Simulation summary

At the r2SCAN on HSE06 geometries level, a Fe_i center in monoclinic hafnium oxide (charge 0, spin 1, about C1 symmetry, nucleus: O with 3 Hf at 2.06 to 2.18 Å, 2.52 Å from the atom with the most spin) shows a CQ(¹⁷O) of 1.51 MHz and an integrated spin magnetization in the atom's Voronoi volume of 0.023 electrons.
According to r2SCAN on HSE06 geometries, a Fe_Si center in low quartz (silica) (charge -2, spin 2, about C2 symmetry, nucleus: O with 2 Si at 1.60 to 1.61 Å, 3.54 Å from the atom with the most spin, mean of 2 alike) has a CQ(¹⁷O) of -5.49 MHz and an integrated spin magnetization in the atom's Voronoi volume of 0.001 electrons.
At the r2SCAN on HSE06 geometries level, a N_i center in ordered Hf0.5Zr0.5O2 (Pc) (polar orthorhombic phase, Hf and Zr in alternate (001) planes, charge +2, spin 1/2, about C1 symmetry, nucleus: O with 2 Zr at 2.06 to 2.18 Å and 1 Hf at 2.09 Å, 2.49 Å from the atom with the most spin) shows a CQ(¹⁷O) of 1.77 MHz and an integrated spin magnetization in the atom's Voronoi volume of 0.021 electrons.
According to hybrid DFT (HSE06), F on O's site next to a vacancy of Ge in rutile GeO2 (P42/mnm) (charge -2, spin 1/2, about Cs symmetry, nucleus: O with 2 Ge at 1.77 to 1.78 Å, 2.79 Å from the atom with the most spin, mean of 2 alike) (remark: the sign means little, as η is near 1) has a CQ(¹⁷O) of -6.91 MHz and a quadrupolar asymmetry parameter ηQ of 0.91.
At the r2SCAN on HSE06 geometries level, a Va_Mg center in magnesium oxide (charge +1, spin 3/2, about C2v symmetry, nucleus: O with 5 Mg at 2.12 to 2.23 Å, with the most spin, mean of 2 alike) (remark: HSE06, which gave the structure, may spread the hole too far) shows a CQ(¹⁷O) of -11.0 MHz and an integrated spin magnetization in the atom's Voronoi volume of 0.617 electrons.
At the r2SCAN on HSE06 geometries level, Li on Zn's site next to N on O's site in InGaZnO4 (P2/m) (Ga and Zn ordered in rows, charge -1, spin 1/2, on the O site with 2 Ga and 2 Zn at a mean 2.03 Å, about Cs symmetry, nucleus: O with 1 Ga at 2.00 Å and 3 In at 2.19 to 2.21 Å, 2.79 Å from the atom with the most spin, mean of 2 alike) shows a CQ(¹⁷O) of -0.99 MHz and an integrated spin magnetization in the atom's Voronoi volume of 0.024 electrons.
According to r2SCAN on HSE06 geometries, a Va_Sr center in tetragonal strontium titanate (I4/mcm) (charge -1, spin 1/2, about C1 symmetry, nucleus: O with 2 Ti at 1.89 to 2.06 Å and 2 Sr at 2.64 to 2.74 Å, 2.71 Å from the atom with the most spin, mean of 2 alike) (remark: this charge is never the stable one; some of the distortion may be the host's own) has a CQ(¹⁷O) of -1.23 MHz and an integrated spin magnetization in the atom's Voronoi volume of 0.053 electrons.
According to PBEsol on HSE06 geometries, the (H_i + H_i) complex in hafnium silicate (I41/amd) (charge -1, spin 1/2, about C2 symmetry, nucleus: O with 1 Si at 1.64 Å and 2 Hf at 2.12 to 2.31 Å, 1.98 Å from the atom with the most spin, mean of 2 alike) (remark: this charge is never the stable one; the sign means little, as η is near 1) has a CQ(¹⁷O) of -2.53 MHz.
At the r2SCAN on HSE06 geometries level, a C_i center in α-alumina (charge +1, spin 1/2, about C1 symmetry, nucleus: O with 4 Al at 1.86 to 2.00 Å, 2.4 Å from the atom with the most spin) (remark: this charge is never the stable one) shows a CQ(¹⁷O) of 2.75 MHz and an integrated spin magnetization in the atom's Voronoi volume of 0.051 electrons.
According to r2SCAN on HSE06 geometries, the (O_N + H_i) complex in disilicon dinitride oxide (Cmc21) (charge -1, spin 1/2, about C1 symmetry, nucleus: O with 2 Si at 1.63 Å, part of the defect, 3.88 Å from the atom with the most spin) (remark: this charge is never the stable one) has a CQ(¹⁷O) of -5.06 MHz and an integrated spin magnetization in the atom's Voronoi volume of 0.002 electrons.
According to r2SCAN on HSE06 geometries, a Si_Zr center in baddeleyite (zirconia) (charge +1, spin 1/2, about C1 symmetry, nucleus: O with 3 Zr at 2.07 to 2.18 Å and 1 O at 2.38 Å, 2.38 Å from the atom with the most spin) has a CQ(¹⁷O) of -2.57 MHz and an integrated spin magnetization in the atom's Voronoi volume of 0.183 electrons.
At the r2SCAN on HSE06 geometries level, the (Al_Ga + Va_Ga) complex in monoclinic gallium oxide (charge -1, spin 1, on the Ga site with 4 O at a mean 1.84 Å and the Ga site with 4 O at a mean 1.84 Å, about C2h symmetry, nucleus: O with 2 Ga at 1.97 Å, with the most spin, mean of 2 alike) shows a CQ(¹⁷O) of -13.7 MHz and an integrated spin magnetization in the atom's Voronoi volume of 0.883 electrons.
At the r2SCAN on HSE06 geometries level, a Cu_Ti center in rutile (titanium dioxide) (charge 0, spin 3/2, about C1 symmetry, nucleus: O with 1 Cu at 1.97 Å and 2 Ti at 2.14 to 2.17 Å, 1.97 Å from the atom with the most spin) (remark: a lower, rearranged state exists) shows a CQ(¹⁷O) of -11.2 MHz and an integrated spin magnetization in the atom's Voronoi volume of 0.963 electrons.
At the r2SCAN on HSE06 geometries level, the (O_i + O_i) complex in beta-silicon nitride (P63/m) (charge -1, spin 1/2, about C1 symmetry, nucleus: O with 2 Si at 1.64 to 1.69 Å, part of the defect, 2.24 Å from the atom with the most spin) shows a CQ(¹⁷O) of -4.11 MHz and an integrated spin magnetization in the atom's Voronoi volume of 0.088 electrons.
According to r2SCAN on HSE06 geometries, a N_i center in zinc oxide (charge +1, spin 1, about Cs symmetry, nucleus: O with 1 N at 1.25 Å and 2 Zn at 2.11 to 2.13 Å, 1.25 Å from the atom with the most spin) has a CQ(¹⁷O) of -7.00 MHz and an integrated spin magnetization in the atom's Voronoi volume of 0.558 electrons.
According to r2SCAN on HSE06 geometries, a F_i center in bixbyite indium oxide (Ia-3) (charge 0, spin 1/2, about C1 symmetry, nucleus: O with 3 In at 2.11 to 2.27 Å and 1 F at 2.26 Å, with the most spin) has a CQ(¹⁷O) of -12.0 MHz and an integrated spin magnetization in the atom's Voronoi volume of 0.793 electrons.
According to r2SCAN on HSE06 geometries, a Va_La center in A-lanthanum oxide (charge -2, spin 1/2, about Cs symmetry, nucleus: O with 4 La at 2.36 to 2.53 Å, 2.98 Å from the atom with the most spin) (remark: this charge is never the stable one; the state is in doubt) has a CQ(¹⁷O) of -1.17 MHz and an integrated spin magnetization in the atom's Voronoi volume of 0.035 electrons.
According to r2SCAN on HSE06 geometries, the (B_C + O_i) complex in 4H-silicon carbide (4H polytype, charge +2, spin 1/2, on the quasi-cubic site of C, about Cs symmetry, nucleus: O with 1 B at 1.32 Å and 2 Si at 1.80 to 1.83 Å, part of the defect, 1.32 Å from the atom with the most spin) has a CQ(¹⁷O) of 6.08 MHz and an integrated spin magnetization in the atom's Voronoi volume of 0.112 electrons.